DFT results

We ran HSE06 on near-interface V_O in a HfO2/SiO2/Si(110) heterostructure (0.5 Å into the amorphous SiO2 from interface 1, the upper (110) face of Si against SiO2, total charge 0, reaction: Si-Si + H2O → Si-OH + H-Si) (remark: one path at one site in one model; more than one step, with one saddle converged; not checked against measurements) and found that its energy of the transition state with respect to the neutral site plus free H2O is 3.22 eV.

When a near-interface Si-O bond (regular, non-defective) in the SiO2/Si0.5Ge0.5(001) stack, Si0.5Ge0.5 strained to Si (0.8 Å into the amorphous SiO2 from interface 1, total charge 0, reaction: among the atoms of Si-O + H2O, a step that breaks O-H and forms Si-O, Si-O and O-H) is calculated with r²SCAN (remark: one path at one site in one model; a more direct path may be much lower; not checked against measurements), the energy of the transition state with respect to the neutral site plus free H2O is 1.89 eV.